First-principles data

r2SCAN predicts that YCo3 (Cmcm) has a nearest neighbours (Co–Co) of 2.39 Å and a nearest neighbours (Y–Co) of 2.85 Å.
r2SCAN gives LiBaLaTeO₆ (F-43m, #216) a nearest neighbours (Te–O) of 1.92 Å, a nearest neighbours (Li–O) of 2.08 Å, a nearest neighbours (Ba–O) of 2.83 Å and a nearest neighbours (La–O) of 2.83 Å.
r2SCAN gives Sc₂CoIr (P4/mmm, #123) a nearest neighbours (Sc–Co) of 2.76 Å and a nearest neighbours (Sc–Ir) of 2.76 Å.
r2SCAN gives Nb₂FeB₂ (Immm, #71) a nearest neighbours (B–B) of 1.82 Å, a nearest neighbours (Fe–B) of 2.20 Å and a nearest neighbours (Nb–B) of 2.41 Å.
r2SCAN gives Cs₃ZrOF₅ (I4mm, #107) a nearest neighbours (Zr–O) of 1.87 Å, a nearest neighbours (Zr–F) of 2.07 Å and a nearest neighbours (Cs–F) of 2.81 Å.
r2SCAN+rVV10 predicts that RbH2ICl8 (P-1) has a nearest neighbours (H–Cl) of 1.30 Å, a nearest neighbours (I–Cl) of 2.49 Å and a nearest neighbours (Rb–Cl) of 3.23 Å.
r2SCAN gives ScTi₃Zn₄ (P4/mmm, #123) a nearest neighbours (Ti–Zn) of 2.72 Å and a nearest neighbours (Sc–Zn) of 2.80 Å.
r2SCAN+U+rVV10 gives Cs₂VI₅Cl (Cm, #8) a nearest neighbours (V–Cl) of 2.26 Å, a nearest neighbours (V–I) of 2.72 Å and a nearest neighbours (Cs–Cl) of 3.78 Å.
r2SCAN+rVV10 gives Cs3CrSe2S2 (Fmm2) a nearest neighbours (Cr–S) of 2.10 Å, a nearest neighbours (Cr–Se) of 2.29 Å and a nearest neighbours (Cs–S) of 3.37 Å.
r2SCAN gives Sr2Cu2Au (C2/m) a nearest neighbours (Cu–Cu) of 2.40 Å, a nearest neighbours (Cu–Au) of 2.61 Å and a nearest neighbours (Sr–Cu) of 3.14 Å.
r2SCAN gives RbPaV₂O₇ (P4/mmm, #123) a nearest neighbours (V–O) of 1.64 Å, a nearest neighbours (Pa–O) of 2.44 Å and a nearest neighbours (Rb–O) of 3.04 Å.
r2SCAN+U predicts that yttrium francisite (YCu₃O₂(SeO₃)₂Cl) has a nearest neighbours (Se–O) of 1.70 Å, a nearest neighbours (Cu–O) of 1.90 Å, a nearest neighbours (Y–O) of 2.29 Å and a nearest neighbours (Cu–Cl) of 3.01 Å.
r2SCAN gives Co₂NiPt (Pmm2, #25) a nearest neighbours (Co–Ni) of 2.44 Å, a nearest neighbours (Co–Co) of 2.47 Å and a nearest neighbours (Ni–Pt) of 2.59 Å.
r2SCAN+rVV10 gives HfSnBr₆ (P-31c, #163) a nearest neighbours (Hf–Br) of 2.62 Å and a nearest neighbours (Sn–Br) of 2.94 Å.
r2SCAN predicts that Ba2Pt6AlGe (C2/m) has a nearest neighbours (Pt–Ge) of 2.50 Å, a nearest neighbours (Pt–Al) of 2.54 Å and a nearest neighbours (Ba–Pt) of 3.20 Å.
r2SCAN predicts that Ti₃MoZn (Cmcm, #63) has a nearest neighbours (Ti–Mo) of 2.70 Å and a nearest neighbours (Ti–Zn) of 2.70 Å.